Calculated properties

| Formula | Space group | Functional | net spin moment [μB/atom] |
|---|---|---|---|
| CuBe4O5 | P42/mmc | r2SCAN+U | 0.00 |